Calculated properties

Within transition-state theory on HSE06-D3(BJ)//r²SCAN+rVV10, the reaction O-Ge(OEt)3* + NH3 → O-Ge(NH2)(OEt)2* + EtOH (co-reactant's ligand exchange; following O-H* + Ge(OEt)4 → O-Ge(OEt)3* + EtOH; the grafted Ge is bonded to one O of the surface) on α-cristobalite SiO<sub>2</sub>(101) surface with 4.9 single silanol groups/nm² (A<sub>cell</sub> = 1.63 nm²) (remark: r2SCAN+rVV10 missed its lab check on barriers; a higher saddle may lie on the way; the products lie above the transition state) is found to have a log10 of the first-order rate constant in s⁻¹ for barrier crossing from the adsorbed state at 300 °C of 4.0 and a log10 of the first-order rate constant in s⁻¹ for barrier crossing from the adsorbed state at 400 °C of 5.0.